Computed values

Q: What does harmonic transition-state theory on optB88-vdW//rev-vdW-DF2 give for the reaction Mo(CH2CHCH2)Cp(CO)2* → Mo(cyclo[CCHCHCHCH])(CH2CHCH2)(CO)2* + H* on Mo(110) precovered with 1.7 (Cp) per nm² (slab area 1.75 × 10⁻¹⁴ cm² per cell) (remark: the same calculation in rev-vdW-DF2 missed its lab check on clean surfaces' barriers; may be too fast, as any rise to the separated fragments isn't counted)?
A: The log10 of the reactive uptake coefficient at 300 °C, excluding site blocking by the layer is 0.0.

Task: estimate the optB88-vdW//r²SCAN+rVV10 result for the reaction BuSH → SBu* + H* (by S-H scission; BuSH = butanethiol) on clean (111) surface of copper (0.88 nm² of surface per supercell) (remark: r2SCAN+rVV10 missed its lab check on barriers).
Answer: reaction barrier from the adsorbed state 0.56 eV and TS energy relative to separated reactants -0.44 eV

Task: estimate the r²SCAN+rVV10 result for the reaction Si-O + NH3 → Si-NH2 + H-O of one molecule with one Si-O bond in BPSG (Si28B6P4O75 model, Si:B:P = 14:3:2) (at one 1.66 Å bond picked for a low transition state, with the attacked Si bonded to 4 O, and the leaving O to 1 P and 1 Si at an angle of 123° to the bond, with the molecule beside it, before it reacts) (remark: the glass is a bond-switching model; other bonds change too).
Answer: distance between the attacked Si and the leaving O 1.90 angstrom, distance between the attacked Si and the N of the molecule 1.90 angstrom, distance between the attacking molecule's nitrogen and the transferring hydrogen 1.03 angstrom and distance d(O–H) between the leaving and transferred atoms 2.44 angstrom

Q: What does DFT (r2SCAN) give for layered hexagonal (held flat) ZnO with Mg on 33.3% of the cation sites (stress-free, one quasi-random Zn32Mg16O48 cell) (remark: not checked against measurements)?
A: The energy relative to the wurtzite phase is 53.7 meV per formula unit.